DFT results

Within r2SCAN+rVV10, a freestanding Hf0.5Zr0.5O2 membrane with (101) faces and 6 cation layers, derived from the tetragonal P42/nmc polymorph (indexed on a 3.6 × 3.6 × 5.2 Å cell, Hf and Zr in alternate planes, bare, doped with 1 N for O and 1 F for O per 45 Å² cell, dopants in the outermost cation layer) (remark: not checked against measurements; the doped film is only metastable) is found to have a shortest distance from N to F of 4.28 Å and a mean change in the bond vectors far from the dopants of 0.01 Å.